First-principles data

orthorhombic Al6 Rh5 Ru1 (Immm, #71) was studied in DFT-PBEsol, where its θ<sub>D</sub> from elastic constants equals 542.6 K.
Within DFT-PBEsol, CrIr2Zn (P4/mmm) is found to have a θ<sub>D</sub> from elastic constants of 410.6 K.
Within DFT-PBEsol, monoclinic Ag1 F4 Pd1 (C2/m, #12) is found to have a θ<sub>D</sub> from elastic constants of 209.8 K.
Within DFT-PBEsol, Ir2ZnGa (Cmmm) is found to have a θ<sub>D</sub> from elastic constants of 359.4 K.
monoclinic Bi1 In1 Pd2 Sn1 (C2/m, #12) was studied in DFT-PBEsol, where its θ<sub>D</sub> from elastic constants equals 191.6 K.
Within PET-MAD-S 1.6 (machine-learned potential), monoclinic Hf2 N2 Ti1 (C2/m, #12) is found to have a θ<sub>D</sub> from elastic constants of 466.3 K.
monoclinic B1 Ca1 Co4 Ga3 Sr1 (C2, #5) was studied in MACE-MPA-0 (machine-learned potential), where its θ<sub>D</sub> from elastic constants equals 278.6 K.
Within DFT-PBEsol, BaMnWO6 (P312) is found to have a θ<sub>D</sub> from elastic constants of 355.7 K.
orthorhombic Ga4 Sc1 Zr1 (Imm2, #44) was studied in DFT-PBEsol, where its θ<sub>D</sub> from elastic constants equals 400.2 K.
Within PET-OMat-S (machine-learned potential), triclinic Ag3 Hg5 Sc2 Y2 (P1, #1) is found to have a θ<sub>D</sub> from elastic constants of 155.8 K.
orthorhombic Al4 As1 Ga1 Sb4 (Imm2, #44) was studied in PET-OMat-S (machine-learned potential), where its θ<sub>D</sub> from elastic constants equals 284.7 K.
La5Ag4 (C2/m) was studied in DFT-PBEsol, where its θ<sub>D</sub> from elastic constants equals 146.2 K.
monoclinic As2 S1 Sc6 (C2/m, #12) was studied in DFT-r2SCAN, where its θ<sub>D</sub> from elastic constants equals 439.0 K.
Within DFT-PBEsol, monoclinic Ba2 Bi2 In3 (C2/m, #12) is found to have a θ<sub>D</sub> from elastic constants of 130.4 K.
tetragonal As1 Li2 Se4 Tl1 (I-42m, #121) was studied in DFT-PBEsol, where its θ<sub>D</sub> from elastic constants equals 177.8 K.
orthorhombic Fe10 Ga5 Sn1 (Immm, #71) was studied in SevenNet-l3i5 (machine-learned potential), where its θ<sub>D</sub> from elastic constants equals 283.1 K.